DFT results

BEEF-vdW on rev-vdW-DF2 geometries gives an ordered monolayer of the phosphonic acid C18H39O3P (R-PO(OH)2 → RPO3* + H2, R = octadecyl) on bare (0001)-oriented ruthenium surface (molecular coverage 3.17 nm⁻², 1 per periodic cell) (remark: this kind of calculation missed its lab check; such changes were mostly too negative) a work function shift ΔΦ on coating of -0.81 eV.

BEEF-vdW on rev-vdW-DF2 geometries predicts that an ordered monolayer of the silanetriol C4H12O3Si (O-H* + R-Si(OH)3 → O-Si(OH)2R* + H2O, R = butyl) on hydroxylated rutile SnO2(110), with 4.7 terminal OH and 4.7 bridging OH per nm² (molecular coverage 3.11 nm⁻², 2 per periodic cell) (remark: this kind of calculation missed its lab check; sensitive to the slab's thickness; such changes were mostly too negative; the silanes aren't cross-linked; includes a rearrangement of the surface) has a work function change upon coating (vacuum level shift, no band bending) of -0.03 eV.

r2SCAN+rVV10 on rev-vdW-DF2 geometries gives an ordered monolayer of the carboxylic acid C7HF5O2 (R-COOH → RCOO* + ½ H2, R = pentafluorophenyl) on bare RuAl(110) surface (molecular coverage 2.66 nm⁻², 1 per periodic cell) (remark: this kind of calculation missed its lab check; r2SCAN+rVV10's magnetism here may be an artefact; such changes were mostly too negative) a work function shift ΔΦ on coating of 0.22 eV.

rev-vdW-DF2 gives an ordered monolayer of the phosphonic acid C11H26NO3P (R-PO(OH)2 → RPO3H* + H*, R = 11-aminoundecyl, H* on a surface anion) on bare GaN(10-10) (2.43 molecules per nm², 2 per cell) (remark: this kind of calculation missed its lab check; such changes were mostly too negative; protons moved, so the layer isn't quite the equation's product) a work function change upon coating (vacuum level shift, no band bending) of 0.51 eV.

rev-vdW-DF2 gives an ordered monolayer of the phosphonic acid C11H25O4P (R-PO(OH)2 → RPO3H* + ½ H2, R = 11-hydroxyundecyl) on bare (111)-oriented aluminum surface (molecular coverage 4.84 nm⁻², 1 per periodic cell) (remark: this kind of calculation missed its lab check; such changes were mostly too negative; a thicker slab binds a little more weakly; its size may be too small, as electrons can leak through the layer) a work function shift ΔΦ on coating of -2.48 eV.

optB88-vdW on rev-vdW-DF2 geometries predicts that an ordered monolayer of the phosphonic acid C12H27O3P (R-PO(OH)2 → RPO3* + H2, R = dodecyl) on bare (111)-oriented platinum surface (molecular coverage 5 nm⁻², 1 per periodic cell) (remark: this kind of calculation missed its lab check; such changes were mostly too negative; noisy by about 0.05 eV) has a work function shift ΔΦ on coating of -1.70 eV.

r2SCAN+rVV10 on rev-vdW-DF2 geometries predicts that an ordered monolayer of the phosphonic acid C18H39O3P (R-PO(OH)2 → RPO3H* + ½ H2, R = octadecyl) on bare (111)-oriented rhodium surface (molecular coverage 4.6 nm⁻², 2 per periodic cell) (remark: this kind of calculation missed its lab check; such changes were mostly too negative) has a work function shift ΔΦ on coating of -1.43 eV.

BEEF-vdW on rev-vdW-DF2 geometries predicts that an ordered monolayer of the alcohol C18H38O (R-OH → RO* + ½ H2, R = octadecyl) on bare Ir(111) (5.24 molecules per nm², 1 per cell) (remark: this kind of calculation missed its lab check; such changes were mostly too negative) has a work function shift ΔΦ on coating of -1.02 eV.

r2SCAN+rVV10 on rev-vdW-DF2 geometries predicts that an ordered monolayer of the thiol C10H5F17S (R-SH → RS* + ½ H2, R = 1H,1H,2H,2H-perfluorodecyl) on bare (110)-oriented copper surface (molecular coverage 3.72 nm⁻², 2 per periodic cell) (remark: this kind of calculation missed its lab check; without the metal adatoms that real thiolates bind; such changes were mostly too negative; a thicker slab binds a little more weakly) has a work function shift ΔΦ on coating of 0.81 eV.

optB88-vdW on rev-vdW-DF2 geometries predicts that an ordered monolayer of the carboxylic acid C7HF5O2 (R-COOH → RCOO* + ½ H2, R = pentafluorophenyl) on bare NiAl(110) surface (molecular coverage 4.33 nm⁻², 2 per periodic cell) (remark: this kind of calculation missed its lab check; such changes were mostly too negative; noisy by about 0.05 eV) has a work function shift ΔΦ on coating of -0.08 eV.

BEEF-vdW on rev-vdW-DF2 geometries predicts that an ordered monolayer of the amine C8H19N (R-NH2 → RNH2*, R = octyl) on bare (111)-oriented palladium surface (molecular coverage 3.81 nm⁻², 1 per periodic cell) (remark: this kind of calculation missed its lab check; r2SCAN+rVV10's magnetism here may be an artefact; such changes were mostly too negative) has a work function shift ΔΦ on coating of -2.64 eV.

rev-vdW-DF2 predicts that an ordered monolayer of the alcohol C12H26O (R-OH → RO* + H*, R = dodecyl, H* on a surface anion) on bare rutile GeO2(110) (3.74 molecules per nm², 2 per cell) (remark: this kind of calculation missed its lab check; sensitive to the slab's thickness; such changes were mostly too negative; protons moved, so the layer isn't quite the equation's product) has a work function change upon coating (vacuum level shift, no band bending) of -2.29 eV.

optB88-vdW on rev-vdW-DF2 geometries gives an ordered monolayer of the sulfonic acid C10H5F17O3S (R-SO3H → RSO3* + H*, R = 1H,1H,2H,2H-perfluorodecyl, H* on a surface anion) on bare AlN(10-10) (3.24 molecules per nm², 1 per cell) (remark: this kind of calculation missed its lab check; such changes were mostly too negative) a work function change upon coating (vacuum level shift, no band bending) of 0.05 eV.

BEEF-vdW on rev-vdW-DF2 geometries gives an ordered monolayer of the sulfonic acid C18H38O3S (R-SO3H → RSO3* + H*, R = octadecyl, H* on a surface anion) on uncovered (110) surface of TiO₂ with the rutile structure (molecular coverage 2.61 nm⁻², 1 per periodic cell) (remark: this kind of calculation missed its lab check; sensitive to the slab's thickness; such changes were mostly too negative) a work function change upon coating (vacuum level shift, no band bending) of -0.96 eV.

rev-vdW-DF2 predicts that an ordered monolayer of the thiol C12H23F3S (R-SH → RS* + ½ H2, R = 12,12,12-trifluorododecyl) on bare Ag(111) (3.47 molecules per nm², 1 per cell) (remark: this kind of calculation missed its lab check; without the metal adatoms that real thiolates bind; such changes were mostly too negative) has a work function shift ΔΦ on coating of 0.41 eV.

r2SCAN+rVV10 on rev-vdW-DF2 geometries predicts that an ordered monolayer of the phosphonic acid C10H6F17O3P (R-PO(OH)2 → RPO3H* + ½ H2, R = 1H,1H,2H,2H-perfluorodecyl) on bare WC(0001), ending in W (molecular coverage 3.42 nm⁻², 1 per periodic cell) (remark: this kind of calculation missed its lab check; such changes were mostly too negative) has a work function shift ΔΦ on coating of -0.89 eV.